Computed values

According to PBEsol, tetragonal Pb2SnTi3O9 (#123) has a volume of 12.0 Å³ per atom. At the r2SCAN level, orthorhombic Zn5Se3Te2 (#44) shows a volume of 24.9 Å³ per atom. At the PET-OMAD-S (machine-learned potential) level, Hf3ZrCN3 (Pm) shows a bulk modulus of 227 GPa. At the PBE level, triclinic Y5Al3O12 (#2) shows a density of 5.186 g/cm³, a mean distance to the nearest neighbour of 1.997 Å, a lattice constant a of 5.301 Å, a lattice constant b of 5.568 Å, a lattice constant c of 7.786 Å and a mean distance from the Y site to its first shell of neighbours of 2.328 Å.